Computed values

RbCuF₃ (rubidium copper trifluoride) [Pm-3m, No. 221] was studied in PET-OMat-S (machine-learned potential), where its volume equals 14 Å³ per atom.
Cd₂Mg₆S₅Se₃ [P3m1, No. 156] (-1.5% biaxial strain in the (0001) plane) was studied in DFT-PBEsol, where its volume equals 24 Å³ per atom.